Simulation summary

Within DFT (r2SCAN), Li2CaSi (Pmmn) is found to have an interband ε2 (3 eV) of 12 and an interband ε2 (5 eV) of 4.2. Within DFT (r2SCAN), SrLa₅ (P4/mmm, tetragonal) is found to have an interband ε2 (0.5 eV) of 57, an interband ε2 (0.75 eV) of 51, an interband ε2 (1 eV) of 51, an interband ε2 (1.25 eV) of 43, an interband ε2 (1.5 eV) of 33 and an interband ε2 (2 eV) of 20. CaMg₄Au (Pmma, orthorhombic) was studied in DFT (r2SCAN), where its interband ε2 (3 eV) equals 4.3 and its interband ε2 (5 eV) equals 2.1. Within DFT (r2SCAN), YNi₂Cu₃ (P6/mmm, hexagonal) is found to have an interband ε2 (3 eV) of 9.9 and an interband ε2 (5 eV) of 5.6. Within DFT (r2SCAN), Mg₈RuAg₂ (Immm, orthorhombic) is found to have an interband ε2 (0.5 eV) of 64, an interband ε2 (0.75 eV) of 46, an interband ε2 (1 eV) of 41, an interband ε2 (1.25 eV) of 32, an interband ε2 (1.5 eV) of 24 and an interband ε2 (2 eV) of 25. Hf3Zr2Sn2 (C2/m) was studied in DFT (r2SCAN), where its interband ε2 (0.5 eV) equals 64, its interband ε2 (0.75 eV) equals 48, its interband ε2 (1 eV) equals 37, its interband ε2 (1.25 eV) equals 27, its interband ε2 (1.5 eV) equals 25 and its interband ε2 (2 eV) equals 20. Within DFT (r2SCAN), Y₂NiPt₄Al₃ (P4̄m2, tetragonal) is found to have an interband ε2 (3 eV) of 7.5 and an interband ε2 (5 eV) of 7.7. ScGa₆Al₂ (P2₁/c, monoclinic) was studied in DFT (r2SCAN), where its interband ε2 (0.5 eV) equals 167, its interband ε2 (0.75 eV) equals 117, its interband ε2 (1 eV) equals 79, its interband ε2 (1.25 eV) equals 64, its interband ε2 (1.5 eV) equals 52 and its interband ε2 (2 eV) equals 32. NiIr₃ (Imm2, orthorhombic) was studied in DFT (r2SCAN), where its interband ε2 (3 eV) equals 23 and its interband ε2 (5 eV) equals 7.8. Within DFT (r2SCAN), La₂YRhPd₂Sn₃ (Amm2, orthorhombic) is found to have an interband ε2 (3 eV) of 15 and an interband ε2 (5 eV) of 8.6. MgGa₆Sn (P4/mmm, tetragonal) was studied in DFT (r2SCAN), where its interband ε2 (3 eV) equals 6.2 and its interband ε2 (5 eV) equals 1.3. LaMgSn (P6₃/mmc, hexagonal) was studied in DFT (r2SCAN), where its interband ε2 (0.5 eV) equals 39, its interband ε2 (0.75 eV) equals 25, its interband ε2 (1 eV) equals 23, its interband ε2 (1.25 eV) equals 29, its interband ε2 (1.5 eV) equals 25 and its interband ε2 (2 eV) equals 12. Within DFT (r2SCAN), MgNiGa6 (R-3m) is found to have an interband ε2 (0.5 eV) of 97, an interband ε2 (0.75 eV) of 117, an interband ε2 (1 eV) of 102, an interband ε2 (1.25 eV) of 54, an interband ε2 (1.5 eV) of 34 and an interband ε2 (2 eV) of 29. Ho₃Pd₄Ge₄ (Immm, orthorhombic) was studied in DFT (r2SCAN), where its interband ε2 (0.5 eV) equals 34, its interband ε2 (0.75 eV) equals 24, its interband ε2 (1 eV) equals 17, its interband ε2 (1.25 eV) equals 20, its interband ε2 (1.5 eV) equals 18 and its interband ε2 (2 eV) equals 16. Nd2Cu2Cd (Cmmm) was studied in DFT (r2SCAN), where its interband ε2 (3 eV) equals 10 and its interband ε2 (5 eV) equals 6.0. Within DFT (r2SCAN), Mg₆Cu₂In (Immm, orthorhombic) is found to have an interband ε2 (3 eV) of 5.2 and an interband ε2 (5 eV) of 1.8. La₂Pd₄AuP₃ (P4̄m2, tetragonal) was studied in DFT (r2SCAN), where its interband ε2 (3 eV) equals 11 and its interband ε2 (5 eV) equals 7.7. NaTl (Cmcm, orthorhombic) was studied in DFT (r2SCAN), where its interband ε2 (0.5 eV) equals 68, its interband ε2 (0.75 eV) equals 48, its interband ε2 (1 eV) equals 39, its interband ε2 (1.25 eV) equals 22, its interband ε2 (1.5 eV) equals 14 and its interband ε2 (2 eV) equals 6.4. Ti₅WIr₄ (P4/mmm, tetragonal) was studied in DFT (r2SCAN), where its interband ε2 (0.5 eV) equals 69, its interband ε2 (0.75 eV) equals 45, its interband ε2 (1 eV) equals 37, its interband ε2 (1.25 eV) equals 33, its interband ε2 (1.5 eV) equals 27 and its interband ε2 (2 eV) equals 22. Within DFT (r2SCAN), PdGa₈ (I4/mmm, tetragonal) is found to have an interband ε2 (3 eV) of 7.4 and an interband ε2 (5 eV) of 2.5. Within DFT (r2SCAN), Ag₂Zn₇Ga₂ (C2/m, monoclinic) is found to have an interband ε2 (0.5 eV) of 108, an interband ε2 (0.75 eV) of 77, an interband ε2 (1 eV) of 60, an interband ε2 (1.25 eV) of 44, an interband ε2 (1.5 eV) of 36 and an interband ε2 (2 eV) of 25. LaIr₃P (I4mm, tetragonal) was studied in DFT (r2SCAN), where its interband ε2 (0.5 eV) equals 28, its interband ε2 (0.75 eV) equals 35, its interband ε2 (1 eV) equals 48, its interband ε2 (1.25 eV) equals 47, its interband ε2 (1.5 eV) equals 34 and its interband ε2 (2 eV) equals 23. Within DFT (r2SCAN), YCu₈Zn₄ (I4/mmm, tetragonal) is found to have an interband ε2 (0.5 eV) of 111, an interband ε2 (0.75 eV) of 79, an interband ε2 (1 eV) of 56, an interband ε2 (1.25 eV) of 32, an interband ε2 (1.5 eV) of 19 and an interband ε2 (2 eV) of 9.6. Within DFT (r2SCAN), La2CuZn7 (P-4m2) is found to have an interband ε2 (3 eV) of 6.3 and an interband ε2 (5 eV) of 7.4. Within DFT (r2SCAN), Sc₂Pt (P6̄2m, hexagonal) is found to have an interband ε2 (0.5 eV) of 38, an interband ε2 (0.75 eV) of 18, an interband ε2 (1 eV) of 20, an interband ε2 (1.25 eV) of 23, an interband ε2 (1.5 eV) of 19 and an interband ε2 (2 eV) of 12. Within DFT (r2SCAN), FeCo5 (P4/mmm) is found to have an interband ε2 (0.5 eV) of 58, an interband ε2 (0.75 eV) of 36, an interband ε2 (1 eV) of 26, an interband ε2 (1.25 eV) of 21, an interband ε2 (1.5 eV) of 20 and an interband ε2 (2 eV) of 22. Within DFT (r2SCAN), Sc₅Rh₆Ga (Immm, orthorhombic) is found to have an interband ε2 (0.5 eV) of 98, an interband ε2 (0.75 eV) of 61, an interband ε2 (1 eV) of 49, an interband ε2 (1.25 eV) of 31, an interband ε2 (1.5 eV) of 21 and an interband ε2 (2 eV) of 12. Within DFT (r2SCAN), Ca₂LaZn₄Si₄ (Immm, orthorhombic) is found to have an interband ε2 (0.5 eV) of 20, an interband ε2 (0.75 eV) of 16, an interband ε2 (1 eV) of 13, an interband ε2 (1.25 eV) of 17, an interband ε2 (1.5 eV) of 14 and an interband ε2 (2 eV) of 14. IrCuZn₂ (Pmmn, orthorhombic) was studied in DFT (r2SCAN), where its interband ε2 (0.5 eV) equals 77, its interband ε2 (0.75 eV) equals 45, its interband ε2 (1 eV) equals 39, its interband ε2 (1.25 eV) equals 34, its interband ε2 (1.5 eV) equals 25 and its interband ε2 (2 eV) equals 16. Within DFT (r2SCAN), Sc₂Pt₃ (Fdd2, orthorhombic) is found to have an interband ε2 (3 eV) of 17 and an interband ε2 (5 eV) of 9.9. Sc3Cu8Ag (P3m1) was studied in DFT (r2SCAN), where its interband ε2 (3 eV) equals 11 and its interband ε2 (5 eV) equals 6.0. Sr2Mg4Sn3Bi (P-4m2) was studied in DFT (r2SCAN), where its interband ε2 (3 eV) equals 20 and its interband ε2 (5 eV) equals 4.8.